Calculated properties

| Compound | Symmetry | System | Method | Energy of formation [eV per atom] |
|---|---|---|---|---|
| La2 Nb1 O7 Y1 | Ama2, No. 40 | - | DFT-PBE | -3.36 |
| Ta1 V1 | Cmmm, No. 65 | - | PET-OMAD-S (machine-learned potential) | 0.08 |
| Au1 Hf2 | I4/mmm, No. 139 | - | PET-OMat-S (machine-learned potential) | -0.45 |
| 10H-PbI2 | - | freestanding sheet, 1 layer | r2SCAN+D3(BJ) | -0.93 |